Simulation summary

Calculations on orthorhombic C5H9N2O8Sm [C222_1] with r2SCAN+rVV10 yield an electron density of states mass of 8.6 m_e, an effective density of conduction states at 300 K of 6.4e+20 per cm³, a distance to the next conduction band of 0.02 eV, a hole mass of 8.4 m_e, a hole density of states mass of 7.8 m_e and an effective density of valence states at 300 K of 5.5e+20 per cm³. Calculations on rhombohedral CoO6ScSr3 [R-3c] with r2SCAN+U yield an electron density of states mass of 20 m_e, an effective density of conduction states at 300 K of 2.3e+21 per cm³, a distance to the next conduction band of 0.00 eV, a hole mass of 3.7 m_e, a hole density of states mass of 3.4 m_e and an effective density of valence states at 300 K of 1.6e+20 per cm³. With r2SCAN+U+rVV10, we obtain for monoclinic Br6MnPdTl2 [C2/m] an electron density of states mass of 4.6 m_e, an effective density of conduction states at 300 K of 2.5e+20 per cm³, a distance to the next conduction band of its spin of 0.04 eV, a hole mass of 5.5 m_e, a hole density of states mass of 8.2 m_e and an effective density of valence states at 300 K of 5.9e+20 per cm³. Calculations on hexagonal CuS2V [P6_3/mmc] with DFT (r2SCAN) yield an electron density of states mass of 0.56 m_e, an effective density of conduction states at 300 K of 1e+19 per cm³, a distance to the next conduction band of its spin of 0.26 eV, a hole mass of 2.2 m_e, a hole density of states mass of 5.8 m_e and an effective density of valence states at 300 K of 3.5e+20 per cm³. With r2SCAN+rVV10, we obtain for triclinic C12H20Cl2PdS2 [P-1] an electron density of states mass of 3.0 m_e, an effective density of conduction states at 300 K of 1.3e+20 per cm³, a distance to the next conduction band of 0.28 eV, a hole mass of 29 m_e, a hole density of states mass of 10 m_e and an effective density of valence states at 300 K of 8.4e+20 per cm³. With r2SCAN+rVV10, we obtain for Tl2GeTeO6 [R3] an electron density of states mass of 3.3 m_e, an effective density of conduction states at 300 K of 1.5e+20 per cm³, a distance to the next conduction band of 0.78 eV, a hole mass of 0.62 m_e, a hole density of states mass of 0.64 m_e and an effective density of valence states at 300 K of 1.3e+19 per cm³. With r2SCAN+rVV10, we obtain for monoclinic LaPb2S4Tl [P2/m] an electron density of states mass of 1.4 m_e, an effective density of conduction states at 300 K of 4.2e+19 per cm³, a distance to the next conduction band of 0.10 eV, a hole mass of 0.26 m_e, a hole density of states mass of 0.25 m_e and an effective density of valence states at 300 K of 3.1e+18 per cm³. With r2SCAN+rVV10, we obtain for monoclinic C6H16Cl2N2O3 [P2_1] an electron density of states mass of 10 m_e, an effective density of conduction states at 300 K of 8e+20 per cm³, a distance to the next conduction band of 0.00 eV, a hole mass of 11 m_e, a hole density of states mass of 8.0 m_e and an effective density of valence states at 300 K of 5.6e+20 per cm³. Calculations on monoclinic Cu2HgSe2SiTe2 [C2] with r2SCAN+rVV10 yield an electron density of states mass of 0.071 m_e, an effective density of conduction states at 300 K of 4.7e+17 per cm³, a distance to the next conduction band of 1.39 eV, a hole mass of 0.32 m_e, a hole density of states mass of 0.54 m_e and an effective density of valence states at 300 K of 9.9e+18 per cm³. Calculations on CH4N8O4 [Pc] with r2SCAN+rVV10 yield an electron density of states mass of 7.0 m_e, an effective density of conduction states at 300 K of 4.6e+20 per cm³, a distance to the next conduction band of 0.00 eV, a hole mass of 15 m_e, a hole density of states mass of 12 m_e and an effective density of valence states at 300 K of 1e+21 per cm³. With DFT (r2SCAN), we obtain for Tl2CuMnS4 [Fddd] an electron density of states mass of 2.1 m_e, an effective density of conduction states at 300 K of 7.8e+19 per cm³, a distance to the next conduction band of its spin of 0.13 eV, a hole mass of 0.80 m_e, a hole density of states mass of 2.9 m_e and an effective density of valence states at 300 K of 1.3e+20 per cm³. Calculations on Ba2GaBiO [P21/m] with r2SCAN+rVV10 yield an electron density of states mass of 0.25 m_e, an effective density of conduction states at 300 K of 3.1e+18 per cm³, a distance to the next conduction band of 0.48 eV, a hole mass of 0.49 m_e, a hole density of states mass of 1.3 m_e and an effective density of valence states at 300 K of 3.8e+19 per cm³. With DFT (r2SCAN), we obtain for trigonal O7Si2Sn2Tl2 [P-3m1] an electron density of states mass of 0.76 m_e, an effective density of conduction states at 300 K of 1.7e+19 per cm³, a distance to the next conduction band of 1.28 eV, a hole mass of 2.2 m_e, a hole density of states mass of 2.9 m_e and an effective density of valence states at 300 K of 1.3e+20 per cm³. Calculations on monoclinic Na3PuSb2Se6 [C2/m] with r2SCAN+rVV10 yield an electron density of states mass of 14 m_e, an effective density of conduction states at 300 K of 1.4e+21 per cm³, a distance to the next conduction band of its spin of 0.00 eV, a hole density of states mass of 24 m_e, an effective density of valence states at 300 K of 2.9e+21 per cm³ and a distance to the next valence band of its spin of 0.04 eV. With DFT (r2SCAN), we obtain for trigonal Ba3O9Tl2U [P-3m1] an electron density of states mass of 14 m_e, an effective density of conduction states at 300 K of 1.3e+21 per cm³, a distance to the next conduction band of 0.02 eV, a hole mass of 1.1 m_e, a hole density of states mass of 2.6 m_e and an effective density of valence states at 300 K of 1e+20 per cm³. Calculations on YAgS2 [I41md] with DFT (r2SCAN) yield an electron density of states mass of 0.29 m_e, an effective density of conduction states at 300 K of 3.9e+18 per cm³, a distance to the next conduction band of 0.23 eV, a hole mass of 0.60 m_e, a hole density of states mass of 2.0 m_e and an effective density of valence states at 300 K of 7.3e+19 per cm³.